DFT results

r²SCAN predicts that monoclinic Mg$_3$Mo$_2$O$_8$(OH)$_2$ (P2$_1$/c) has an occupation n_4d per Mo atom of 3.4, a band center ε_4d − E$_{VBM}$ of occupied Mo states of -3.58 eV, an occupation n_2p per O atom of 5.0, a band center ε_2p − E$_{VBM}$ of occupied O states of -1.87 eV, an occupation n_1s per H atom of 0.3 and a band center ε_1s − E$_{VBM}$ of occupied H states of -4.91 eV.

r²SCAN predicts that orthorhombic ZrTa$_5$ (Cmmm) has an occupation n_4d per Zr atom of 3.2, a DOS-weighted average of E − E$_F$ over occupied Zr 4d states of -1.60 eV, an occupation n_5d per Ta atom of 4.0 and a DOS-weighted average of E − E$_F$ over occupied Ta 5d states of -1.64 eV.

r²SCAN gives CsAlF4·2H2O (C2/c) an occupation n_1s per H atom of 0.4, a band center ε_1s − E$_{VBM}$ of occupied H states of -6.09 eV, an occupation n_2p per F atom of 5.7 and a band center ε_2p − E$_{VBM}$ of occupied F states of -1.52 eV.

r2SCAN+rVV10 gives trigonal TlLaMgBr$_6$ (P$\bar{3}$1c) an occupation n_6s per Tl atom of 2.0, a band center ε_6s − E$_{VBM}$ of occupied Tl states of -3.28 eV, an occupation n_6p per Tl atom of 0.8, an occupation n_5d per La atom of 1.6, an occupation n_4f per La atom of 0.2 and a band center ε_4f − E$_{VBM}$ of occupied La states of -1.32 eV.

r²SCAN predicts that monoclinic Zr$_2$NiGeSi (C2/m) has an occupation n_4d per Zr atom of 3.2, a DOS-weighted average of E − E$_F$ over occupied Zr 4d states of -2.31 eV, an occupation n_3d per Ni atom of 8.9, a DOS-weighted average of E − E$_F$ over occupied Ni 3d states of -2.44 eV, an occupation n_4s per Ge atom of 1.3 and a DOS-weighted average of E − E$_F$ over occupied Ge 4s states of -9.38 eV.

r²SCAN predicts that ScTi2TaN4 (P2/m) has an occupation n_3d per Sc atom of 1.6, a DOS-weighted average of E − E$_F$ over occupied Sc 3d states of -4.56 eV, an occupation n_3d per Ti atom of 2.5, a DOS-weighted average of E − E$_F$ over occupied Ti 3d states of -3.87 eV, an occupation n_5d per Ta atom of 3.2 and a DOS-weighted average of E − E$_F$ over occupied Ta 5d states of -4.88 eV.

r²SCAN predicts that La2IrGa10 (I4/mmm) has an occupation n_4s per Ga atom of 1.0, a DOS-weighted average of E − E$_F$ over occupied Ga 4s states of -6.79 eV, an occupation n_4p per Ga atom of 2.0 and a DOS-weighted average of E − E$_F$ over occupied Ga 4p states of -3.60 eV.

r2SCAN+rVV10 gives LiSO3F (C2/m) an occupation n_3p per S atom of 1.3, a band center ε_3p − E$_{VBM}$ of occupied S states of -5.94 eV, an occupation n_2p per O atom of 4.9, a band center ε_2p − E$_{VBM}$ of occupied O states of -2.60 eV, an occupation n_2p per F atom of 5.4 and a band center ε_2p − E$_{VBM}$ of occupied F states of -4.68 eV.

r2SCAN+rVV10 gives rhombohedral As$_{16}$Te$_3$ (R$\bar{3}$m) an occupation n_4s per As atom of 1.8, a DOS-weighted average of E − E$_F$ over occupied As 4s states of -11.26 eV, an occupation n_4p per As atom of 3.2, a DOS-weighted average of E − E$_F$ over occupied As 4p states of -4.27 eV, an occupation n_5s per Te atom of 1.9 and a DOS-weighted average of E − E$_F$ over occupied Te 5s states of -11.76 eV.

r2SCAN+rVV10 gives trigonal KAgTeBr$_6$ (P312) an occupation n_3p per K atom of 6.0, a band center ε_3p − E$_{VBM}$ of occupied K states of -12.71 eV, an occupation n_4d per Ag atom of 9.9, a band center ε_4d − E$_{VBM}$ of occupied Ag states of -1.87 eV, an occupation n_5s per Te atom of 2.0 and a band center ε_5s − E$_{VBM}$ of occupied Te states of -11.28 eV.

r²SCAN predicts that ScAu2Zn3 (P6/mmm) has an occupation n_3d per Sc atom of 2.0, a DOS-weighted average of E − E$_F$ over occupied Sc 3d states of -1.97 eV, an occupation n_5d per Au atom of 9.7, a DOS-weighted average of E − E$_F$ over occupied Au 5d states of -5.38 eV, an occupation n_3d per Zn atom of 10 and a DOS-weighted average of E − E$_F$ over occupied Zn 3d states of -7.77 eV.

r²SCAN predicts that RbK2(CO3)2 (R-3m) has an occupation n_2p per O atom of 4.8 and a DOS-weighted average of E − E$_F$ over occupied O 2p states of -3.16 eV.

r²SCAN predicts that cubic YAg$_3$Pd$_4$O$_{12}$ (Im$\bar{3}$) has an occupation n_2p per O atom of 4.9 and a DOS-weighted average of E − E$_F$ over occupied O 2p states of -4.21 eV.

r²SCAN predicts that orthorhombic Ce$_2$HfNbN$_5$ (Cmc2$_1$) has an occupation n_4d per Nb atom of 2.9, a DOS-weighted average of E − E$_F$ over occupied Nb 4d states of -5.07 eV, an occupation n_2p per N atom of 4.0 and a DOS-weighted average of E − E$_F$ over occupied N 2p states of -3.92 eV.

r²SCAN gives monoclinic Mg$_8$PtAg$_2$ (C2/m) an occupation n_5d per Pt atom of 9.5, a DOS-weighted average of E − E$_F$ over occupied Pt 5d states of -3.40 eV, an occupation n_4d per Ag atom of 9.9 and a DOS-weighted average of E − E$_F$ over occupied Ag 4d states of -5.47 eV.

r²SCAN predicts that Ba2UO2(PO4)2 (C2/m) has an occupation n_3p per P atom of 1.1, a band center ε_3p − E$_{VBM}$ of occupied P states of -4.59 eV, an occupation n_2p per O atom of 4.9 and a band center ε_2p − E$_{VBM}$ of occupied O states of -2.38 eV.

r2SCAN+U gives rhombohedral Bi$_2$CoAlO$_6$ (R3) an occupation n_3d per Co atom of 7.1, a band center ε_3d − E$_{VBM}$ of occupied Co states of -2.58 eV, an occupation n_2p per O atom of 5.1 and a band center ε_2p − E$_{VBM}$ of occupied O states of -3.06 eV.

r²SCAN gives tetragonal LaNiPtSn$_2$ (P4/nmm) an occupation n_5d per La atom of 2.2, a DOS-weighted average of E − E$_F$ over occupied La 5d states of -2.45 eV, an occupation n_4f per La atom of 0.2, a DOS-weighted average of E − E$_F$ over occupied La 4f states of -1.83 eV, an occupation n_3d per Ni atom of 8.9 and a DOS-weighted average of E − E$_F$ over occupied Ni 3d states of -1.86 eV.

r²SCAN gives Ta2NbMo8 (C2/m) an occupation n_5d per Ta atom of 3.9, a DOS-weighted average of E − E$_F$ over occupied Ta 5d states of -2.36 eV, an occupation n_4d per Nb atom of 4.2, a DOS-weighted average of E − E$_F$ over occupied Nb 4d states of -2.43 eV, an occupation n_4d per Mo atom of 5.2 and a DOS-weighted average of E − E$_F$ over occupied Mo 4d states of -2.56 eV.

r²SCAN predicts that La2RhAuGa (P21/m) has an occupation n_5d per Au atom of 9.5, a DOS-weighted average of E − E$_F$ over occupied Au 5d states of -4.92 eV, an occupation n_4s per Ga atom of 1.3, a DOS-weighted average of E − E$_F$ over occupied Ga 4s states of -6.28 eV, an occupation n_4p per Ga atom of 2.1 and a DOS-weighted average of E − E$_F$ over occupied Ga 4p states of -2.63 eV.

r2SCAN+U predicts that triclinic Cs$_4$Pu$_3$Si$_4$O$_{17}$ (P1) has an occupation n_3p per Si atom of 0.9, a band center ε_3p − E$_{VBM}$ of occupied Si states of -4.43 eV, an occupation n_2p per O atom of 4.9 and a band center ε_2p − E$_{VBM}$ of occupied O states of -2.68 eV.

r²SCAN gives V12PdSn3 (Pmmm) an occupation n_5p per Sn atom of 3.3 and a DOS-weighted average of E − E$_F$ over occupied Sn 5p states of -3.49 eV.

r2SCAN+rVV10 predicts that monoclinic K$_2$CdPuS$_4$ (P2/m) has an occupation n_3p per K atom of 6.0, a band center ε_3p − E$_{VBM}$ of occupied K states of -13.27 eV, an occupation n_4d per Cd atom of 10, a band center ε_4d − E$_{VBM}$ of occupied Cd states of -7.65 eV, an occupation n_6d per Pu atom of 2.4 and an occupation n_5f per Pu atom of 5.0.

r²SCAN gives tetragonal Ca$_2$IrGa$_{12}$ (P4/mmm) an occupation n_5d per Ir atom of 8.1, a DOS-weighted average of E − E$_F$ over occupied Ir 5d states of -2.89 eV, an occupation n_4s per Ga atom of 1.1, a DOS-weighted average of E − E$_F$ over occupied Ga 4s states of -6.69 eV, an occupation n_4p per Ga atom of 2.2 and a DOS-weighted average of E − E$_F$ over occupied Ga 4p states of -3.60 eV.

r²SCAN gives orthorhombic Ba$_4$PtF (Cmcm) an occupation n_5p per Ba atom of 6.0, a DOS-weighted average of E − E$_F$ over occupied Ba 5p states of -14.46 eV, an occupation n_5d per Pt atom of 9.5, a DOS-weighted average of E − E$_F$ over occupied Pt 5d states of -2.96 eV, an occupation n_2p per F atom of 5.7 and a DOS-weighted average of E − E$_F$ over occupied F 2p states of -6.90 eV.

r2SCAN+rVV10 predicts that Cs2AgInAt6 (Fm-3m) has an occupation n_5p per Cs atom of 6.0, a DOS-weighted average of E − E$_F$ over occupied Cs 5p states of -8.05 eV, an occupation n_4d per Ag atom of 9.9, a DOS-weighted average of E − E$_F$ over occupied Ag 4d states of -3.62 eV, an occupation n_5s per In atom of 1.2 and a DOS-weighted average of E − E$_F$ over occupied In 5s states of -5.35 eV.

r²SCAN predicts that orthorhombic Ba$_2$ScGaO$_5$ (Imma) has an occupation n_4p per Ga atom of 0.9, a band center ε_4p − E$_{VBM}$ of occupied Ga states of -3.45 eV, an occupation n_2p per O atom of 5.2 and a band center ε_2p − E$_{VBM}$ of occupied O states of -1.72 eV.

r2SCAN+rVV10 gives triclinic Gd(NO$_3$)$_3$·6H$_2$O (P$\bar{1}$) an occupation n_4f per Gd atom of 7.1, a band center ε_4f − E$_{VBM}$ of occupied Gd states of -2.26 eV, an occupation n_2p per O atom of 4.7 and a band center ε_2p − E$_{VBM}$ of occupied O states of -3.22 eV.

r²SCAN predicts that orthorhombic HfCoNiCu (Pmmm) has an occupation n_5d per Hf atom of 3.3, a DOS-weighted average of E − E$_F$ over occupied Hf 5d states of -3.68 eV, an occupation n_3d per Co atom of 8.0, a DOS-weighted average of E − E$_F$ over occupied Co 3d states of -2.08 eV, an occupation n_3d per Ni atom of 8.9 and a DOS-weighted average of E − E$_F$ over occupied Ni 3d states of -2.66 eV.

r²SCAN predicts that ScCuIn2 (I4/mmm) has an occupation n_3d per Sc atom of 2.0, a DOS-weighted average of E − E$_F$ over occupied Sc 3d states of -1.92 eV, an occupation n_3d per Cu atom of 9.7, a DOS-weighted average of E − E$_F$ over occupied Cu 3d states of -3.39 eV, an occupation n_5s per In atom of 1.2 and a DOS-weighted average of E − E$_F$ over occupied In 5s states of -5.86 eV.

r²SCAN predicts that Sb2O2Se (I4/mmm) has an occupation n_4p per Se atom of 4.7 and a band center ε_4p − E$_{VBM}$ of occupied Se states of -1.94 eV.

r2SCAN+rVV10 predicts that triclinic Mg$_2$In$_2$Bi (P$\bar{1}$) has an occupation n_6p per Bi atom of 3.7 and a DOS-weighted average of E − E$_F$ over occupied Bi 6p states of -3.08 eV.